Calculated properties

## BN (space group F-43m), interstitial H, net spin 1 μB at charge 0 and 0 μB at charge -1, in a metastable form at charge -1
DD-r²SCAN results
remark: such values missed their lab check
vertical optical ionization energy, electron to the conduction band, initial charge state -1: 2.19 eV
vertical transition energy for radiative hole capture, initial charge state -1: 4.49 eV

## baddeleyite (ZrO2), substitutional titanium on the zirconium site, total spin moment of 2 μB in the +2 charge state and 1 μB in the +1 charge state
HISS results
remark: the same atoms are lower as another defect; the host also self-traps holes; such values missed their lab check
E_opt (vertical), hole photoionization to the valence band from charge +2: 2.22 eV

## α-Al2O3 (space group R-3c), interstitial copper, μ_tot(q = 0) = 1 μB, μ_tot(q = -1) = 0 μB, q = -1 in a metastable atomic configuration
HISS results
remark: one charge is never the lowest (negative U); such values missed their lab check
vertical optical ionization energy, electron to the conduction band, initial charge state -1: 2.98 eV
vertical transition energy for radiative hole capture, initial charge state -1: 6.47 eV

## InGaZnO4 (space group P2/m), complex formed by substitutional tungsten on the indium site and the gallium vacancy, ordered cation arrangement, at the In site with 6 O nearest neighbours, mean distance 2.19 Å, net magnetization 0 μB in charge state 0 and 1 μB in charge state -1, metastable structure in charge state 0
DD-r²SCAN results
remark: the same atoms are lower as another defect; such values missed their lab check
vertical optical ionization energy, electron to the conduction band, initial charge state -1: 1.96 eV
vertical transition energy for radiative hole capture, initial charge state -1: 2.12 eV

## MgO (space group Fm-3m), Pt on Mg's site, net spin 1 μB at charge -1 and 0 μB at charge -2
DFT (r2SCAN) results
remark: such energies were too low in their lab check
vertical optical ionization energy, electron to the conduction band, initial charge state -2: 3.26 eV
vertical transition energy for radiative hole capture, initial charge state -2: 2.43 eV

## monoclinic HfO2, complex formed by substitutional scandium on the hafnium site and the oxygen vacancy, oxygen site having 3 hafnium neighbours, mean distance 2.08 Å, excess of spin-up over spin-down worth 1 μB at charge +2 and 0 μB at charge +1
hybrid DFT (HSE06) results
remark: the host also self-traps holes; such energies were too low in their lab check
E_opt (vertical), hole photoionization to the valence band from charge +2: 1.71 eV

## HfZrO4 (space group Pc), substitutional aluminum on the zirconium site, total spin moment of 2 μB in the +1 charge state and 1 μB in the 0 charge state
HISS results
remark: the same atoms are lower as another defect; the host also self-traps holes; such values missed their lab check
E_opt (vertical), hole photoionization to the valence band from charge +1: 2.55 eV

## c-In2O3, substitutional nitrogen on the oxygen site, total spin moment of 1 μB in the 0 charge state and 0 μB in the -1 charge state
hybrid DFT (HSE06) results
remark: such energies were too low in their lab check
vertical optical ionization energy, electron to the conduction band, initial charge state -1: 1.60 eV